crystal; space group; system; theory; remark; result
GdNiIrGe2; P4/nmm; -; PBE+U; -; maximum atom-resolved spin moment 6.910 μB
AlHg4Sr5; P4/mmm, no. 123; -; SevenNet-l3i5 (machine-learned potential); -; wavenumber of the lowest-lying optical phonon at the Brillouin zone centre (negative if imaginary) 22.85 cm-1
Ti5TlSe8; C2/m, no. 12; under 2 GPa; GFN1-xTB (tight binding); doubtful: it relaxed to a cell whose proportions differ from the given one's by over 8%; electronic density of states near the Fermi level (within about 0.4 eV) 1.659 states/eV per atom
Na3CuBr4; P-43m; -; HSEsol; -; calculated lowest direct band-gap energy E_dir 3.385 eV
Na4BrCl3; Pm-3m; +3% biaxial strain in the (001) plane; PET-MAD-S 1.6 (machine-learned potential); -; atomic volume 24.2 Å³ per atom
Li2H2PCl; Pm; -; PBE+D3(BJ); -; atomic volume 13.4 Å³ per atom
GaInAsSb; Pm, no. 6; -; r²SCAN; -; "unit-cell edge length a 7.499 Å; unit cell dimension b 4.327 Å; cell length c 7.524 Å; density 5.500 g cm⁻³; average nearest-neighbor distance ⟨d_NN⟩ 2.585 Å; conventional unit cell angle β 109.5 °"
NbTiPb2O6; P4/mmm, no. 123; ε_biax = -1.5% in the (001) plane; MACE-MPA-0 (machine-learned potential); -; atomic volume 13.1 Å³ per atom
ordered Ga0.5Al0.5Bi; P3m1, no. 156; -; SCAN; doubtful: it includes the strain energy of another functional's geometry; heat of formation 0.01 eV atom⁻¹
Re3LaSi2; P6/mmm, no. 191; ε_biax = +3% in the (0001) plane; PET-OMAD-S (machine-learned potential); -; "total energy per atom referenced to zero strain 31.07 meV per atom; half-trace of the in-plane stress tensor (compression negative) 9.022 GPa"
MoC (molybdenum monocarbide); P4/nmm, no. 129; under 10 GPa; GGA-PBE; -; atomic volume 10.1 Å³ per atom
AlIn2ScO6; Cm, no. 8; ε_biax = +1% in the (010) plane; DFT-LDA; -; "largest Sc–ligand distance in the first coordination shell 2.188 Å; out-of-plane strain ε_⊥ for the (010) orientation -0.673 %"